Crystal	Space group	Case	Theory	Remark	Result
amorphous 2:2:1 indium-gallium-zinc oxide	-	Ga atom (bonded to 4 O at 1.82 to 1.87 Å), pristine, quenched model 7	LAK on r2SCAN geometries	such values missed their lab check; a learned potential made the glass; the sign means little, as η is near 1	quadrupole coupling C_Q of ⁷¹Ga 9.7 MHz
iridium (Ir)	#225	free-standing (100) slab, 1.16 nm thick,, 6-atomic-layer slab, ordered N adsorption on the top side at a coverage of 6.7 × 10¹⁴ atoms/cm²	DFT (r2SCAN)	not checked against measurements; the adsorbed layer is unstable against desorbing as molecules	adsorption energy per N atom (against ½ N2, negative if bound, without zero-point energy) 0.06 eV
bare Cu(111)	-	ordered monolayer of the alkyne C14H26 (R-C≡CH → RCC* + ½ H2, R = dodecyl), 3.64 molecules per nm², 1 per cell	rev-vdW-DF2	this kind of calculation missed its lab check; such tilts were far too large	tilt of the tails from the surface normal 53 degrees
gaseous GaMe(NH2)⁻	-	singlet, anion of: amido(methyl)gallium	ωB97X-D3(BJ)	-	Ga-C distance 2.095 Å; Ga-N distance 1.932 Å; C-Ga-N angle 95 degrees